{"formula": "BaIrSn", "sg": "#12", "xc": "r²SCAN", "interband ε2 averaged over 800–2500 nm": 23}
{"formula": "La2Ni2Si", "sg": "Immm", "xc": "r²SCAN", "ωp [eV]": 2.90, "RMS Fermi velocity [×10⁵ m/s]": 3.20, "product of electrical resistivity ρ and carrier mean free path λ [×10⁻¹⁶ Ω m²]": 19.7, "lowest plasma frequency ωp [eV]": 2.41, "largest intraband plasma frequency [eV]": 3.55, "resistivity scaling figure of merit ρλ for the best axis [×10⁻¹⁶ Ω m²]": 13.6}